According to r2SCAN with semicore states, an O atom (bonded to 1 In, 1 Ga and 1 Zn at 1.81 to 2.10 Å) in amorphous InGaZnO4 (defect-free, quenched sample 7) (remark: such values missed their lab check; a learned potential made the glass; the sign means little, as η is near 1) has an oxygen-17 quadrupolar coupling C_Q of -3.23 MHz.